Computed values

the reaction Al(CH3CH(CH2)CH3)2* → Al(CH3CH(CH2)CH3)* + CH3CH(CH2)CH3* on Al-terminated Al3Ti(110)
functional: RPBE//rev-vdW-DF2
remark: no saddle was found on the path
energy of the proposed path's top above the adsorbed reactant: 0.22 eV

cubic Laves phase Al2La (Fd-3m, #227)
functional: r2SCAN
remark: not checked against measurements
squared Drude plasma energy: 14.3 eV²